DFT results

Mg₂GeO₄ (R-3) / SevenNet-l3i5 (machine-learned potential) / elastic stiffness coefficient c44 28.13 GPa / largest normal-mode wavenumber at the simulation cell's Brillouin-zone center 773.6 cm-1 / isotropic Poisson ratio (VRH) 0.360 / polycrystalline longitudinal sound velocity 6.584 km/s / vt (polycrystal) 3.081 km/s / θD^el 430.5 K [experiment: Mg2GeO4 (olivine structure, Pnma): longitudinal speed of sound = 7.31 km/s (polycrystal, bulk density 4.038 g/cm3), transverse speed of sound = 4.16 km/s (polycrystal, bulk density 4.038 g/cm3)]
TaNb3Ru4 (P4/mmm), (110) surface, 4.3 Å film / DFT-PBEsol / DOS near EF (about ±0.2 eV) 0.970 states/eV per atom
Ga₂Al₃As₂Sb₃ (R3m), (11-20) facet, slab thickness = 8.4 Å / TPSS / ionisation energy 4.92 eV
Sr₂Bi₂O₄BrCl (Pm) / DFT-r2SCAN / electron effective mass 0.88 m_e
In₈P₆AsSb (Pm), neutral P vacancy (site 2 of 6), 32-atom supercell, elemental reference states / MACE-MPA-0+D3(BJ) (machine-learned potential) / defect formation enthalpy ΔHf 1.45 eV
Cu4Hg2Ge2Te3S5 (Pm) / DFT-HSE06 / theoretical electronic band gap 0.42 eV
antifluorite K₂Po, (111) facet, slab thickness = 9.6 Å / DFT-PBEsol / conduction band minimum below the vacuum level 1.83 eV
Na₄GaI₅ (C2/m), (110) facet, slab thickness = 8.6 Å / r2SCAN+SOC / theoretical minimum direct band gap 3.395 eV
Pt2SeS3 (P-3m1) / r2SCAN+D3(BJ) / cell volume per atom 19.2 Å³/atom
Al₆PAs₅ (C2), (100) facet, slab thickness = 6.0 Å / TASK / theoretical minimum direct band gap 1.092 eV
Ta₂W₅ (R-3m), (0001) facet, slab thickness = 6.4 Å / DFT (LDA) (remark: doubtful: it includes the strain energy of another functional's geometry) / surface formation energy 3.93 J m⁻²
ZrTiN (Pmmn), P substituting for N, 1 in 8 / r2SCAN+SOC / substitution energy 2.65 eV
AuSb (Fm-3m), (110) facet, slab thickness = 4.0 Å / DFT-r2SCAN / avg. NN distance rNN 2.666 angstrom / slab thickness between the outermost nuclei 1.783 angstrom / shortest nearest-neighbor distance 2.666 angstrom
Ti₅AlSb₂ (I4/mcm), (101) facet, slab thickness = 11.5 Å / HISS / electron work function 3.82 eV
TaIr (Pmma), In substituting for Ta (site 1 of 2), 1 in 12 / DFT-r2SCAN / substitution energy 1.29 eV
Hf₂Ge (I4/mcm), (100) facet, slab thickness = 13.1 Å / DFT-HSE06 (remark: doubtful: it includes the strain energy of another functional's geometry) / surface formation energy 2.61 J m⁻²